Mg-Ga compound Mg<sub>3</sub>Ga (P-6m2, #187), (11-20) surface plane, d<sub>slab</sub> = 6.4 Å / hybrid DFT (HSE06) (remark: doubtful: it includes the strain energy of another functional's geometry) / specific surface energy: 0.70 J/m2
Ta-Mo compound Ta<sub>7</sub>Mo (R-3m, #166), (11-20) surface plane, d<sub>slab</sub> = 11.5 Å / PET-OMat-S (machine-learned potential) / specific surface energy: 2.29 J/m2
CdZn3Te4 (R3m), (11-20) surface, 4.4 Å film / DFT (PBEsol) / specific surface energy: 0.25 J/m2
Au-Ag-Sn compound Au<sub>5</sub>Ag<sub>6</sub>Sn (Immm, #71), (0 0 1) surface plane, d<sub>slab</sub> = 18.4 Å / DFT (r2SCAN) / specific surface energy: 1.06 J/m2
Ni3Si4 (C2/m), (010) surface, 9.0 Å film / MS1 (remark: doubtful: it includes the strain energy of another functional's geometry) / specific surface energy: 1.89 J/m2
Sc-Al compound Sc<sub>5</sub>Al<sub>3</sub> (P4/mmm, #123), (1 1 0) surface plane, d<sub>slab</sub> = 6.6 Å / PET-OMAD-S (machine-learned potential) / specific surface energy: 1.24 J/m2
Sr3Bi2O (Cmcm), (110) surface, 11.3 Å film / DFT (PBEsol) / specific surface energy: 0.61 J/m2
Ti5Ta (P-62m), (10-10) surface, 17.4 Å film / DFT (PBEsol) / specific surface energy: 2.01 J/m2
Cr-Cu compound CrCu<sub>8</sub> (I4/mmm, #139), (1 0 0) surface plane, d<sub>slab</sub> = 7.6 Å / r²SCAN+rVV10 / specific surface energy: 2.12 J/m2
tin mercury sulfide (Sn<sub>2</sub>HgS<sub>3</sub>) (I4/mmm, #139), (1 1 0) surface plane, d<sub>slab</sub> = 11.5 Å / DFT (r2SCAN) / specific surface energy: 0.00 J/m2
(0 0 1)-oriented SnZnGe<sub>2</sub>O<sub>6</sub> surface (C2/c, #15), d<sub>slab</sub> = 10.6 Å / MACE-MPA-0 (machine-learned potential) / specific surface energy: 0.48 J/m2
Y2Ge3 (Immm), (001) surface, 8.3 Å film / DFT (LDA) (remark: doubtful: it includes the strain energy of another functional's geometry) / specific surface energy: 1.89 J/m2